DFT results

HSE06-D3(BJ)//r2SCAN+rVV10 gives the reaction O-SiMe3* + OH → O-SiMe2(OH)* + Me (ligand's substitution by a radical; following O-H* + SiMe3(NMe2) → O-SiMe3* + HNMe2; the grafted Si is bonded to one O of the surface) on hydroxylated α-cristobalite SiO2(101) with 4.9 single silanols per nm² (A = 1.63 nm² per surface cell) (remark: not checked against measurements) an E_ads before reaction (negative = bound) of -0.18 eV and a reaction energy from separated reactants to separated products, best site found of -1.96 eV.
RPBE//r2SCAN+rVV10 gives the reaction AsH2C(CH3)3(g) → AsHC(CH3)3* + H* (dissociative adsorption) at two neighbouring rebonded atoms at a step's foot (bare Si and bare Si) on H-covered Si(001)-(2×1) with rebonded SB step edges, apart from the reacting sites (A = 4.73 nm² per surface cell) (remark: not checked against measurements) an E_ads before reaction (negative = bound) of -0.45 eV and an E(product) − E(separated reactants) of -1.97 eV.
rev-vdW-DF2//r2SCAN+rVV10 predicts that the etch step (*Ge)(*GeCl)(*Si)SiCl + HCl(g) → (*GeCl)(*Si)SiCl2 + *GeH (HCl breaking the Si-Ge back bond) on Cl-terminated Si0.5Ge0.5(100)-(2×1) surface with one Cl per dimer atom (surface area of 1.22 nm² per cell) (remark: not checked against measurements; one random arrangement of the alloy) has an E_ads before reaction (negative = bound) of -0.15 eV and an energy of the product relative to the separated reactants of 0.27 eV.
RPBE//r2SCAN+rVV10 gives the reaction O-H* + Hf(NMe2)4 → O-Hf(NMe2)3* + HNMe2 (first ligand exchange) on OH/H-terminated Ge(100)-(2×1), one of each per dimer, with all OH groups on the same side of the dimer row (A = 1.28 nm² per surface cell) (remark: not checked against measurements) an E_ads before reaction (negative = bound) of 0.69 eV, an energy of the separated products relative to the separated reactants of -0.48 eV, a ΔE_rxn from the separated reactants to the adsorbed products, prior to desorption of -0.56 eV and a desorption energy of the volatile product of 0.08 eV.